Computed values

When the AlIrMn<sub>2</sub>(110) surface (F-43m) (8.3 Å film) is calculated with LDA (remark: doubtful: it includes the strain energy of another functional's geometry), the γ<sub>surf</sub> is 2.46 J m⁻².